When an O atom (bonded to 1 In, 1 Ga and 1 Zn; to 1 In, 2 Ga and 1 Zn without the defect; 2.71 Å from the defect) at interstitial H (charge -1; as a hydroxyl; nearest metals Ga at 2.4 Å, Ga at 2.5 Å, Zn at 2.5 Å, Ga at 2.6 Å and In at 2.7 Å) in amorphous InGaZnO4 quenched at 3 K/ps is calculated with LAK on r2SCAN geometries (remark: such values missed their lab check; a learned potential made the glass; metals trap two of the electrons, and in HSE06 such forms are almost never as stable as charge +1; includes a lasting rearrangement of the glass), the ¹⁷O C_Q is 4.38 MHz.